Q: What does r2SCAN give for a random alloy of Nb0.75Ta0.25B2 in P6/mmm?
A: The mean nearest-neighbour Nb–B distance is 2.44 angstrom and the mean nearest-neighbour Ta–B distance is 2.44 angstrom.

Task: estimate the r2SCAN with HSE06 band edges result for Nb on Li's site in Li3NbO4 in P2/c (site 2e at 0 0.09 0.25) (remark: further charges may be stable).
Answer: unpaired electron number in the q = +4 state 0.00, unpaired electron number in the q = +3 state 1, unpaired electron number in the q = +2 state 0.00, unpaired electron number in the q = +1 state 1, unpaired electron number in the q = 0 state 0.00 and unpaired electron number in the q = -1 state 1

Task: estimate the HSE06 result for a B-site vacancy paired with a Si-on-B substitution in boron nitride in No. 216 (remark: another spin is within 0.1 eV).
Answer: total magnetic moment in charge state +1 3 Bohr magnetons

Task: estimate the HSE06 result for a H interstitial defect in barium silver tin selenide BaAg₂SnSe₄ in No. 23 (remark: further charges may be stable).
Answer: transition level ε(+1/−1) measured from the VBM 0.08 eV and transition level ε(+1/−1) measured down from the CBM 0.78 eV

Task: estimate the r2SCAN+rVV10 result for TiGeSe₄ in No. 36.
Answer: energy above the ground-state hull 49 meV per atom, cohesive energy 4.05 eV/atom and density 5.27 g/cm³

Q: What does r2SCAN+rVV10 with HSE06 band edges give for a Li-on-Mg substitution in spinel MgEr₂Se₄ (optimal growth conditions for forming the defect) (remark: further charges may be stable)?
A: The E_f(q = 0, E_F = E_VBM) is 1.13 eV and the E_f(q = -1, E_F = E_VBM) is 1.35 eV.

Q: What does HSE06 give for the (10-1) surface of Nb12WO33 in C2 (ending in O over half a plane of Nb, half a plane of O, O (out of 3 O), half a plane of Nb, 2 O (out of 3 O), half a plane of O, half a plane of Nb and O, from the bulk band edges)?
A: The conduction band minimum below the vacuum level is 3.92 eV.

Task: estimate the HSE06 result for a Se antisite on the Cd site in cadmium zinc selenide CdZn₄Se₅ in No. 160.
Answer: transition level ε(+2/+1) measured from the VBM 0.17 eV, transition level ε(+2/+1) measured down from the CBM 1.73 eV, transition level ε(+1/0) measured from the VBM 0.38 eV, donor ionization energy (+1/0) 1.53 eV, transition level ε(0/−2) measured from the VBM 1.63 eV and transition level ε(0/−2) measured down from the CBM 0.27 eV

Q: What does r2SCAN give for tin dissolved at low concentration in Co-Ru compound CoRu₇ in No. 187 (remark: it replaces Ru; with a chemical potential of 0.0 eV for the replaced atom)?
A: The solution energy relative to the elemental solute is 0.47 eV.

Task: estimate the r2SCAN result for manganese dissolved at low concentration in Cu3Au-type Pt₃Cr (remark: it replaces Cr).
Answer: solution energy referenced to the solute chemical potential at saturation 0.03 eV, volume change 0.6 Å³ per solute atom and impurity magnetic moment 4.1 Bohr magnetons

Task: estimate the r2SCAN result for the (010) facet of Ca-Ni-Rh-Sn compound Ca₂NiRhSn₄ in No. 38 (Ca₂NiRhSn₄ termination above Ca₂NiRhSn₄).
Answer: specific surface energy 1.00 J m⁻²

Task: estimate the r2SCAN with HSE06 band edges result for Ce on Sr's site in Sr3WN4 in Pmn21 (site 4b at 0.24 0.33 0.5, in the growth that favours it most) (remark: further charges may be stable).
Answer: E_f(q = +2, E_F = E_VBM) -2.27 eV, E_f(q = +1, E_F = E_VBM) -1.07 eV and E_f(q = 0, E_F = E_VBM) 1.52 eV

Task: estimate the r2SCAN with HSE06 band edges result for a N-on-O substitution in praseodymium indate perovskite (8d: 0.2, 0.56, 0.69) (remark: further charges may be stable; 4f levels left out).
Answer: transition level ε(+3/+2) measured from the VBM 0.94 eV, transition level ε(+3/+2) measured down from the CBM 3.27 eV, transition level ε(+2/0) measured from the VBM 1.32 eV, transition level ε(+2/0) measured down from the CBM 2.89 eV, acceptor ionization energy (0/−1) 1.95 eV and transition level ε(0/−1) measured down from the CBM 2.26 eV

Task: estimate the HSE06 result for the (01-1) facet of MnBaP₂O₇ in No. 2 (O termination above O and Ba, from the bulk band edges).
Answer: conduction band minimum below the vacuum level 0.47 eV

Task: estimate the PBE0 result for an In-site vacancy paired with a Mg-on-Zn substitution in IGZO in No. 10 (ordered mixed crystal) (remark: the host may rearrange around Mg_Zn–v_In(0); Mg_Zn–v_In(-2) can rearrange into a lower defect; Mg_Zn–v_In can rearrange into a lower defect).
Answer: transition level ε(0/−2) measured from the VBM 1.62 eV

Q: What does r2SCAN give for the (110) facet of half-Heusler SnAuMg (SnAuMg termination above SnAuMg)?
A: The specific surface energy is 0.90 J m⁻².

Q: What does r2SCAN with HSE06 band edges give for a Ga-on-Si substitution in 4H-silicon carbide (growth environment in which the defect forms most readily, lattice site 2b (1/3, 2/3, 0.25)) (remark: further charges may be stable)?
A: The midgap formation energy is 1.18 eV.

Q: What does r2SCAN give for a randomly mixed alloy of Mo₀.₀₃₁B₀.₉₆₉P in No. 216?
A: The alloy mixing energy E_mix is 54.6 meV per atom, the interaction parameter of mixing Ω_mix is 3.605 eV per shared site, the net spin magnetic moment per atom is 0.02 μB/atom, the density is 3.09 g/cm³ and the volume expansion relative to Vegard's rule is 0.3 %.

Q: What does r2SCAN with HSE06 band edges give for a Sr-site vacancy in Ruddlesden-Popper strontium orthotitanate in No. 139 (optimal growth conditions for forming the defect)?
A: The E_f(q = +3, E_F = E_VBM) is 1.52 eV, the E_f(q = +1, E_F = E_VBM) is 2.83 eV and the E_f(q = -2, E_F = E_VBM) is 5.55 eV.

Task: estimate the r2SCAN with HSE06 band edges result for Cd vacancy in Cd3BeS4 in I-42m (site 2a at 0 0 0).
Answer: transition level ε(−1/−2) measured from the VBM 1.33 eV and transition level ε(−1/−2) measured down from the CBM 1.38 eV

Task: estimate the HSE06 result for the (001) surface of Bi6MgNb3O18 in P1 (ending in O over O and Nb2O, from the bulk band edges).
Answer: IP 7.14 eV

Task: estimate the r2SCAN result for a randomly mixed alloy of Sn₀.₂₄₆Mg₀.₇₅₄O in No. 225 (remark: The cell didn't keep the structure that is given, since its atoms moved up to 1.7 Å from their sites and it was strained by 6%, so its values are those of a distorted form).
Answer: formation energy from the elements -2.33 eV/atom

Q: What does HSE06 give for the (100) facet of gadolinium aluminate perovskite in No. 62 (2 O termination above Gd, Al₂O₂, Gd, 2 O, 2 O, Gd and Al₂O, from the bulk band edges)?
A: The conduction band minimum below the vacuum level is 0.89 eV.

Q: What does r2SCAN give for the (221) facet of Ta₄CN₃ in No. 221 (Ta₂CN termination above Ta₂N₂ and, on the other side, Ta₂N₂ termination above Ta₂CN)?
A: The mean specific surface energy is 2.30 J m⁻² and the average isotropic surface stress (positive = tensile) is 0.4 N/m.